Computed values

La3ZrIr2Rh2 (P4mm) (on the lattice of Y3ZrIr2Rh2) was studied in optPBE-vdW, where its electronic density of states near the Fermi level (within about 0.2 eV) equals 0.560 states/eV per atom. Within LDA, CeOF (P63/mmc) is found to have an electronic density of states near the Fermi level (within about 0.2 eV) of 2.597 states/eV per atom, a spin polarisation near the Fermi level of 99.65 % and a largest on-site spin moment of 0.960 μB. Within PBEsol, germanium(II) selenide (P6₃/mmc, hexagonal) (+2.4% biaxial strain in the (10-10) plane) is found to have an electronic density of states near the Fermi level (within about 0.2 eV) of 0.252 states/eV per atom, a Fermi velocity averaged over the Fermi surface of 5.371 10⁵ m/s, a strain energy E_s of 7.704 meV atom⁻¹ and a mean in-plane stress (negative in compression) of 2.500 GPa. Within PBEsol, CoIrGe₂ (P2₁, monoclinic) (+0.8% uniaxial strain along [001]) is found to have an electronic density of states near the Fermi level (within about 0.2 eV) of 0.370 states/eV per atom. Sr2PdPtAu2Al4 (Amm2) (on the lattice of Ca2PdPtAu2Al4) was studied in r²SCAN, where its electronic density of states near the Fermi level (within about 0.2 eV) equals 0.462 states/eV per atom. Within LDA, CrHf₂Pd (Fm3̄m, cubic) is found to have an electronic density of states near the Fermi level (within about 0.2 eV) of 0.709 states/eV per atom. Within vdW-DF2, Lu2RhCuGe4 (Amm2) is found to have an electronic density of states near the Fermi level (within about 0.2 eV) of 0.301 states/eV per atom. Ru₃RhCo₆ (P3m1, trigonal) (+4.5% uniaxial strain along [1-100], other dimensions held) was studied in HSE06, where its electronic density of states near the Fermi level (within about 0.2 eV) equals 0.442 states/eV per atom, its spin polarisation near the Fermi level equals -12.18 % and its largest on-site spin moment equals 2.257 μB.